DFT results

1T-platinum disulfide, platinum-site iron, 1 in every 9 substituted by DFT-HSE06 (remark: doubtful: the moment doesn't fit the electron count, so bands are partly filled on this k-mesh) => calculated widest gap near the Fermi level 0.711 eV, calculated gap between filled and empty levels 0.000 eV, net spin moment of the cell 1 μB, largest spin moment on one atom 1.197 μB; vs measured: undoped PtS2 (P-3m1): band gap 0.95 eV (layer-type structure)
Li2EuGeS4 in I-42m, Co substituting for Li, 1 in 8 by DFT-r2SCAN => net spin moment of the cell 30 μB, largest spin moment on one atom 6.901 μB
La2PtPd, (11-20) slab, ~8 Å thick ({110} of the parent cubic lattice), outermost La replaced by Gd by DFT-r2SCAN => spin polarisation near the Fermi level 14.38 %, largest spin moment on one atom 7.141 μB
Pb4SnSe5 in C2/m, (100) surface plane, 18.6 Å thick film by DFT-HSE06 => calculated band gap 0.75 eV
RhPt2Sn4 in R-3m, (10-11) surface plane, 3.6 Å thick film by r2SCAN+SOC => calculated band gap 0.00 eV
Co2Cu3Al2 in R3m by EAM (force field) (remark: without LO-TO splitting) => top optical phonon 289 cm-1
YSc3In2N6 in Amm2, neutral vacant nitrogen site (next to 2 In, 3 Sc and 1 Y), 24-atom supercell, referenced to the pure elements by DFT-PBEsol => defect formation energy 2.32 eV
V3Mo in Immm by WC => density of states within about 0.2 eV of the Fermi level 1.298 states/eV per atom, mean Fermi velocity 3.340 10⁵ m/s
ordered In0.6Al0.4P0.6As0.4 in Imm2, (100) surface plane, 4.1 Å thick film by sX-LDA => calculated smallest direct gap 1.903 eV
Zr7TiN8 in P4/mmm, Nb substituting for Zr (site 2 of 3), 1 in 14 by r2SCAN+rVV10 => density of states within about 0.4 eV of the Fermi level 0.335 states/eV per atom
Hf2ZrVN4 in R3m by PET-MAD-S 1.6 (machine-learned potential) => volume 11.0 Å³/atom
AgCu5Zn4 in P4/mmm, silver-site gold, 1 in every 4 substituted by DFT-PBEsol (remark: doubtful) => density of states within about 0.4 eV of the Fermi level 0.238 states/eV per atom
HfCu4Zn in F-43m, neutral vacant hafnium site, supercell size: 24 atoms by DFT-r2SCAN => mean outward shift of the defect site's first shell of neighbours -0.033 Å, largest shift of a host atom 0.180 Å
Lu2BiO2 in I4/mmm by DFT-PBEsol => calculated band gap 0.00 eV; vs measured: band gap 0 eV (ThCr2Si2 type, a metal, no gap)
In4NP3 in Pmm2, nitrogen-site sulfur, 1 in every 4 substituted by DFT-r2SCAN (remark: doubtful) => substitution energy -1.75 eV
calcium strontium orthosilicate in P2_1/m, silicon-site aluminum, 1 in every 4 substituted by DFT-PBEsol => calculated widest gap near the Fermi level 4.390 eV, calculated gap between filled and empty levels 0.123 eV
Heusler ZrNi2Ga in Fm-3m, (110) surface plane, 8.5 Å thick film by DFT-HSE06 => density of states within about 0.2 eV of the Fermi level 0.374 states/eV per atom
chalcopyrite AgAlSe2 in I-42d by DFT (LDA) => energy of formation -0.55 eV/atom
Pt4S2Se3Te3 in P1, neutral S interstitial, 24-atom cell, from the pure elements by DFT (LDA) (remark: doubtful: it includes the strain energy of another functional's geometry) => defect formation energy 0.41 eV
Fe3Al4 in C2/m, neutral vacant iron site (next to 8 Al and 4 Fe), Al-rich case, periodic cell with 42 atoms by DFT-PBEsol => defect formation energy 1.21 eV
Hf6VAs2 in P-62m by WC (remark: doubtful: it includes the strain energy of another functional's geometry) => energy of formation -0.53 eV/atom
MnFe5 in P6/mmm by DFT-HSE06 => elastic Debye temperature 670.3 K
Mg3Y3IrZn2 in P-62m, (10-10) surface plane, 18.5 Å thick film by r2SCAN+SOC => density of states within about 0.2 eV of the Fermi level 0.994 states/eV per atom
Sr2PtNSb in P4/mmm, antimony-site tin, 1 in every 6 substituted by DFT-PBEsol => density of states within about 0.4 eV of the Fermi level 0.350 states/eV per atom